First-principles data

Crystal & Space group & Functional & Density of electronic states g(E) within roughly 0.4 eV on either side of the Fermi level [states/eV per atom] \\
\hline
ZrTi6Sn4 & R-3m & WC & 1.066 \\